Simulation summary

| Compound | Symmetry | System | Functional | Electron affinity (EA) [eV] | lab value |
|---|---|---|---|---|---|
| orthorhombic NaCdSb | Pnma, no. 62 | (010) slab, 11.8 Å thick film | LDA | 3.93 | - |
| monoclinic HfSe₂ | P2₁/c, no. 14 | (001) slab, 9.9 Å thick film | RPBE | 4.14 | - |
| WMoSe4 | C2/m | sheet, 2 layers | r2SCAN | 3.88 | - |
| rhombohedral YSbI₆ | R3, no. 146 | 2D sheet, layer count 1 | HSE06@PBE | 3.18 | - |
| rhombohedral CrBr₃ | - | 2D sheet, layer count 1 | LDA | 5.06 | - |
| alpha-cristobalite SiO₂ | - | (001) slab, 5.3 Å thick film | HSE06@PBE | 4.12 | SiO2 (amorphous): electron affinity = 0.9 eV (298 K) |
| orthorhombic HfSn₃O₈ | Cmmm, no. 65 | (010) slab, 10.3 Å thick film | HSE06@PBE | 5.72 | - |
| A-type Y₂O₃ | P-3m1, no. 164 | (0001) slab, 17.4 Å thick film | PBEsol | 2.11 | Y2O3 (Ia-3): electron affinity = 1.84 eV |